Crystal	Space group	Functional	Result
Cs6AuH3F2	C2/m	r2SCAN+rVV10	minimum cesium–hydrogen bond distance d_min 2.96 Å; minimum cesium–fluorine bond distance d_min 2.99 Å; minimum cesium–gold bond distance d_min 3.37 Å
Al₂Cu₉Ga	P4/mmm	DFT-r2SCAN	minimum Cu–Cu interatomic distance 2.56 Å; minimum copper–aluminum bond distance d_min 2.57 Å; minimum copper–gallium bond distance d_min 2.57 Å